Calculated properties

a-In-Zn-O (cation ratio In:Zn = 2:1), H atom (of a hydroxyl; nearest O at 0.976 and 2.01 Å; its O has Zn at 1.98 Å (which has 5 O), Zn at 2.19 Å (5 O), In at 2.28 Å (4 O)) at interstitial H (charge -1; as a hydroxyl; nearest metals Zn at 2.5 Å, Zn at 2.7 Å, In at 2.7 Å, In at 3.0 Å and In at 3.0 Å) by HSE06 on r2SCAN geometries (remark: such values missed their lab check, which had only other elements; a learned potential made the glass; the structure isn't a minimum in HSE06; it may ionize in a larger cell; metals trap two of the electrons, and in HSE06 such forms are almost never as stable as charge +1; includes a lasting rearrangement of the glass) => ²H quadrupole coupling constant C_Q 0.261 MHz, electric-field-gradient (EFG) asymmetry η 0.01
a-Ga-Zn-O (cation ratio Ga:Zn = 5:1), H atom (neighbours Ga at 1.60 Å (which has 3 O), Ga at 1.77 Å (4 O); nearest O at 2.39 and 2.66 Å) at an O vacancy holding one H (charge +1; as H on metal; the missing O was bonded to 3 Ga; nearest metals Ga at 1.9 Å, Ga at 2.0 Å, Ga at 2.3 Å, Ga at 3.4 Å and Ga at 3.4 Å) by r²SCAN (remark: such values missed their lab check, which had only other elements; a learned potential made the glass) => ²H quadrupole coupling constant C_Q 0.105 MHz, electric-field-gradient (EFG) asymmetry η 0.07